Computed values

r²SCAN predicts that BaSn4Bi (Immm) has an E_form of -0.30 eV per atom.
HSE gives RbMnPuS3 (Cmcm) a calculated minimum direct band gap of 2.32 eV.